orthorhombic TiNiSi [Pnma], electrons by r2SCAN with spin–orbit coupling (remark: The undoped crystal's own electrons and holes change the coefficient by 10 μV/K or more up to 10²⁰ per cm³ at 300 K, up to 10²¹ at 600 K and up to 10²¹ at 900 K, and the second set's often at heavier doping and lower temperature too. Those values hang on the overlap, and on giving electrons and holes the same relaxation time. HSE06 gives these bands no gap) -> maximum power factor per unit relaxation time (PF/τ) at 300 K 6.5 ×10¹⁰ W/(m K² s), maximum power factor per unit relaxation time (PF/τ) at 600 K 18 ×10¹⁰ W/(m K² s), maximum power factor per unit relaxation time (PF/τ) at 900 K 16 ×10¹⁰ W/(m K² s)
AgIn3P2Te2 [#115] by r2SCAN+rVV10 -> rms vibrational amplitude of tellurium in the c direction at 298 K 0.117 Å, 298 K rms displacement ⟨u_⊥c²⟩^(1/2) of tellurium atoms 0.148 Å
TaAs2 [#12], n-type carriers by r2SCAN with spin–orbit coupling (remark: The undoped crystal's own electrons and holes change the coefficient by 10 μV/K or more up to 10²⁰ per cm³ at 300 K, up to 10²⁰ at 600 K and up to 10²⁰ at 900 K, and the second set's often at heavier doping and lower temperature too. Those values, of which some even have their sign reversed, hang on the overlap, and on giving electrons and holes the same relaxation time. r2SCAN can close a real gap. HSE06 gives these bands no gap) -> maximum power factor per unit relaxation time (PF/τ) at 300 K 8.0 ×10¹⁰ W/(m K² s), maximum power factor per unit relaxation time (PF/τ) at 600 K 23 ×10¹⁰ W/(m K² s), maximum power factor per unit relaxation time (PF/τ) at 900 K 35 ×10¹⁰ W/(m K² s)
LiNb3O8 [#15], n-type carriers by HSE06 with spin–orbit coupling -> maximum power factor per unit relaxation time (PF/τ) at 300 K 11 ×10¹⁰ W/(m K² s), maximum power factor per unit relaxation time (PF/τ) at 600 K 21 ×10¹⁰ W/(m K² s), maximum power factor per unit relaxation time (PF/τ) at 900 K 26 ×10¹⁰ W/(m K² s)
YAgSeS [#35], evaluated at temperature T = 300 K by DFT (r2SCAN) -> κph ∥ a 1.7 W/m·K, lattice thermal conductivity κl in the b direction 1.6 W/m·K, c-axis phonon thermal conductivity kph 1.6 W/m·K
orthorhombic YMnO3 by r2SCAN+U and HSE06 -> maximum polar LO phonon wavenumber 705 cm⁻¹
ScAuSi [#187] by HSE06 with spin–orbit coupling -> intrinsic Seebeck coefficient at 300 K -3 uV/K, intrinsic Seebeck coefficient at 600 K -3 uV/K, intrinsic Seebeck coefficient at 900 K 5 uV/K
In2Te3 [#44], n-type carriers by r2SCAN with spin–orbit coupling (remark: The undoped crystal's own electrons and holes change the coefficient by 10 μV/K or more up to 10¹⁹ per cm³ at 900 K, and the second set's often at heavier doping and lower temperature too. Those values hang on the gap, and on giving electrons and holes the same relaxation time. r2SCAN usually makes a gap too narrow. HSE06 gives these bands a gap of 0.86 eV) -> maximum power factor per unit relaxation time (PF/τ) at 300 K 15 ×10¹⁰ W/(m K² s), maximum power factor per unit relaxation time (PF/τ) at 600 K 47 ×10¹⁰ W/(m K² s), maximum power factor per unit relaxation time (PF/τ) at 900 K 78 ×10¹⁰ W/(m K² s)